Computed values

r2SCAN+rVV10 run on Cs2PtXe (Fm-3m, No. 225) finished: density = 6.23 g/cm³, cohesive energy = 1.94 eV/atom
DFT (r2SCAN) run on ordered K0.5Li0.5N3 (C2/c, No. 15) finished: density = 1.82 g/cm³, cohesive energy = 4.06 eV/atom
r2SCAN+rVV10 run on matlockite-type bismuthyl bromide finished: density = 8.08 g/cm³, energy above competing phases = -90 meV/atom, cohesive energy = 3.59 eV/atom [experiment: density = 8.1 g/cm³]
DFT (r2SCAN) run on EuPdTl2 (Cmcm) finished: density = 11.11 g/cm³, energy above competing phases = -13 meV/atom, cohesive energy = 3.11 eV/atom, states at Fermi level = 0.61 per eV per atom
r2SCAN+U run on NbMo2O6 (Pc, No. 7) finished: density = 5.93 g/cm³
r2SCAN+U run on NaMnAsPO7 (P1, No. 1) finished: density = 3.85 g/cm³, energy above competing phases = 11 meV/atom
DFT (r2SCAN) run on NaMn2F6 (P21/c, No. 14) finished: density = 3.63 g/cm³, energy above competing phases = 11 meV/atom, cohesive energy = 4.35 eV/atom, states at Fermi level = 0.14 per eV per atom
r2SCAN+rVV10 run on RbNaO (Pnma, No. 62) finished: density = 4.01 g/cm³, energy above competing phases = 40 meV/atom, cohesive energy = 2.83 eV/atom